Formula & Symmetry & System & Functional & Result & measured \\
\hline
ScRh3Co3P4 & Pm & -2.4% uniaxial strain along [010] & DFT-PBEsol & density of states within about 0.4 eV of the Fermi level 0.593 states/eV per atom; energy relative to the unstrained cell 5.245 meV/atom; uniaxial stress, positive in tension -5.455 GPa & - \\
CdHgTe2 & P3m1 & +2% biaxial strain in the (0001) plane, other dimensions held & DFT-PBEsol & mean distance to the nearest neighbour 2.845 Å; shortest distance from Hg to its first shell of neighbours 2.854 Å; longest distance from Hg to its first shell of neighbours 2.855 Å & - \\
Sn$_2$TiS$_3$Se$_3$ & P3m1, no. 156 & (0001) biaxial strain, ε = -0.8% & vdW-DF & energy relative to the unstrained cell 1.304 meV/atom; mean in-plane stress, positive in tension -0.956 GPa & - \\
SiGe & P$\bar{6}$m2, no. 187 & - & hybrid DFT (HSE06) & calculated band gap 0.99 eV & Si0.5Ge0.5 (alloy, amorphous): optical gap = 1.43 eV (film, hydrogenated a-Si,Ge:H, about 50 at.% Ge, magnetron sputtered, Tauc plot) \\